initially bare TiN(100), then modified (N replaced by 3 Cl: 5.6 per nm²), recoil ejection of TiCl3 from the surface, kick along the outward normal to the group TiCl3 as a whole, which has 2 Ti-Cl bonds to the surface and whose Ti lies 1.39 Å below the highest atom, 0.71 nm² cell at 0 K / PBEsol on r2SCAN geometries (remark: not checked against measurements) / frozen-atom removal energy (to take neutral TiCl3 far away with every atom frozen): 3.01 eV
Si0.5Ge0.5(100), with OH on each dimer's Si and H on its Ge, on alternate sides of the row, recoil ejection of GeH from the surface, kick along the outward normal to the group GeH as a whole, which has 2 Ge-Ge and 1 Ge-Si bonds to the surface and whose Ge lies 2.09 Å below the highest atom, 1.22 nm² cell at 0 K / DFT-r2SCAN (remark: not checked against measurements) / frozen-atom removal energy (to take neutral GeH far away with every atom frozen): 5.87 eV
diamond(100)-(2×1), with one H on each dimer atom, recoil ejection of H from the surface, hydrogen at the very top of the slab, attached through 1 H–C bond, recoiling perpendicularly outward, 0 K, 1.01 nm² cell / HSE06 on r2SCAN geometries (remark: the same calculation in r2SCAN missed its lab check on differences between elements' cohesive energies) / frozen-atom removal energy (to take neutral H far away with every atom frozen): 4.70 eV
initially clean Ru(0001) with 1.3 Cl atoms added per nm², recoil ejection of RuCl from the surface, kick along the outward normal to the group fragment of 1 Ru and 1 Cl as a whole with ligands that it shared with its neighbours, which has 9 Ru-Ru and 2 Cl-Ru bonds to the surface and whose Ru lies 1.95 Å below the highest atom, 0.76 nm² cell at 0 K / RPBE on r2SCAN geometries (remark: the same calculation in r2SCAN missed its lab check on differences between elements' cohesive energies) / frozen-atom removal energy (to take neutral fragment of 1 Ru and 1 Cl far away with every atom frozen): 7.56 eV
initially bare W(110), then modified (added H: 21.2 per nm²), recoil ejection of H from the surface, kick along the outward normal to the H atom, which has 2 H-W bonds to the surface and is outermost, 0.85 nm² cell at 0 K / DFT-r2SCAN (remark: this method missed its lab check on differences between elements' cohesive energies) / frozen-atom removal energy (to take neutral H far away with every atom frozen): 2.88 eV
initially clean Cu(100) with 7.9 Cl atoms added per nm², recoil ejection of Cl from the surface, 1.01 nm² slab at 0 K, outermost Cl launched along the outward normal, 4 bonds to substrate Cu / RPBE on r2SCAN geometries (remark: the same calculation in r2SCAN missed its lab check on differences between elements' cohesive energies) / frozen-atom removal energy (to take neutral Cl far away with every atom frozen): 2.56 eV
dimerized Si(100) (2×1) precovered with one H per dimer atom and loaded with an additional 2.5 HCl per nm², recoil ejection of SiHCl from the surface, whole SiHCl group kicked along the outward surface normal, 2 Si–Si bonds to the surface, group's Si atom 3.12 Å below the topmost atom, 1.18 nm² cell, 0 K / PBEsol on r2SCAN geometries (remark: the same calculation in r2SCAN missed its lab check on differences between elements' cohesive energies) / frozen-atom removal energy (to take neutral SiHCl far away with every atom frozen): 4.51 eV
fluorinated (-111) surface of monoclinic HfO2 with 18.3 fluorine atoms per square nanometer, recoil ejection of HfF from the surface, kick along the outward surface normal applied to HfF as a unit, bridging ligands included, 4 Hf-O, 3 Hf-F and 1 F-Hf surface bonds, Hf 2.72 Å beneath the topmost atom, 1.31 nm² supercell, T = 0 K / HSE06 on r2SCAN geometries (remark: not checked against measurements) / frozen-atom removal energy (to take neutral HfF far away with every atom frozen): 19.48 eV